According to PET-OMat-S (machine-learned potential), AgIrMoW (Pmm2) has a ΔE_f of 0.2 eV/atom.
According to r2SCAN meta-GGA, InAlSi (F-43m) (remark: doubtful: it includes the strain energy of another functional's geometry) has a ΔE_f of 0.3 eV/atom.
At the DFT-LDA level, Zr2InN (P63/mmc) (remark: doubtful: it includes the strain energy of another functional's geometry) shows a ΔE_f of -1.3 eV/atom.
According to optB88-vdW, ilmenite CdTiO3 (R-3) has a ΔE_f of -2.6 eV/atom. Experiment gives CdTiO3 (R-3) a formation enthalpy of -1186.6 kJ/mol (hexagonal, 298 K).
At the rev-vdW-DF2 level, SiTaV (P3m1) (remark: doubtful: it includes the strain energy of another functional's geometry) shows a ΔE_f of 0.1 eV/atom.
At the r2SCAN meta-GGA level, CdHgSe2 (P3m1) shows a ΔE_f of -0.5 eV/atom.
According to r2SCAN meta-GGA, Nb2Ru3Ta (P4/mmm) has a ΔE_f of -0.3 eV/atom.
At the GGA-PBE level, Al2RuTa (I4/mmm) shows a ΔE_f of -0.2 eV/atom.
According to PET-OMAD-S (machine-learned potential), AuPdSbSi (P3m1) has a ΔE_f of -0.2 eV/atom.
At the vdW-DF2 level, wulfenite (MoO4Pb) (I4_1/a) shows a ΔE_f of -2.2 eV/atom. In the lab, it shows a formation enthalpy of -1051.9 kJ/mol (wulfenite, 298.15 K).
At the PET-OMat-S (machine-learned potential) level, AlCu3 (P-6m2) shows a ΔE_f of -0.1 eV/atom. Measurements on AlCu3 (phase not stated) find a formation enthalpy of -16.8 kcal/mol (298 K).
At the PET-MAD-S 1.6 (machine-learned potential) level, rock-salt HfN (Fm-3m) shows a ΔE_f of -1.9 eV/atom. Measurements on HfN (Fm-3m) find a formation enthalpy of -374 kJ/mol (298 K).
At the PET-MAD-S 1.6 (machine-learned potential) level, TaMo2Pt (P42/mmc) shows a ΔE_f of -0.2 eV/atom.
According to MACE-MPA-0 (machine-learned potential), As2BGa2Sb (I-4m2) has a ΔE_f of 0.0 eV/atom.
At the GGA-PBE level, Lu2ZrB6 (R-3m) shows a ΔE_f of -0.8 eV/atom.
According to PET-OMat-S (machine-learned potential), B2GaN2P (P3m1) has a ΔE_f of -0.4 eV/atom.
At the DFT-LDA level, Ta2IrCu (I4/mmm) shows a ΔE_f of -0.2 eV/atom.
According to GGA-PBEsol, B6Hf2Zr (R-3m) has a ΔE_f of -1.1 eV/atom.
At the GGA-PBE level, SiC (P-6m2) shows a ΔE_f of 1.0 eV/atom. As measured, SiC (cubic, beta, F-43m) has a formation enthalpy of -65.3 kJ/mol, or -0.338 eV/atom (298.15 K).
According to PET-MAD-S 1.6 (machine-learned potential), W2Mo (P-3m1) has a ΔE_f of 0.0 eV/atom.
According to rev-vdW-DF2, K2PdBr4 (P4/mmm) has a ΔE_f of -1.4 eV/atom. Experimentally, K2PdBr4 (P4/mmm) has a formation enthalpy of -908.8 kJ/mol, or -1.346 eV/atom.
At the PET-MAD-S 1.6 (machine-learned potential) level, GeMgN2 (R-3m) shows a ΔE_f of -0.5 eV/atom.
According to r2SCAN meta-GGA, AuLuSn (P6_3mc) has a ΔE_f of -0.8 eV/atom.
At the PET-OMAD-S (machine-learned potential) level, SSe3Zn4 (P-43m) shows a ΔE_f of -0.7 eV/atom.
According to r2SCAN meta-GGA, Al2As2GaSb (I-4m2) has a ΔE_f of -0.4 eV/atom.
At the GGA-PBEsol level, SiTaW (P3m1) shows a ΔE_f of 0.2 eV/atom.
At the GGA-PBEsol level, C2HfTa (R-3m) shows a ΔE_f of -0.9 eV/atom.
According to GGA-PBEsol, GeSiW (I4mm) has a ΔE_f of -0.2 eV/atom.
According to r2SCAN meta-GGA, Mo3N4W (P-6m2) has a ΔE_f of -0.5 eV/atom.
According to GGA-PBEsol, HfPtSi (F-43m) has a ΔE_f of -1.1 eV/atom.
At the PET-OMAD-S (machine-learned potential) level, HfSe4Sn (I-4) shows a ΔE_f of -0.6 eV/atom.
At the WC level, NaCl-type SSn shows a ΔE_f of -0.5 eV/atom. When SSn (Pnma) is measured, the formation enthalpy is -24 kcal/mol, or -0.52 eV/atom (298 K).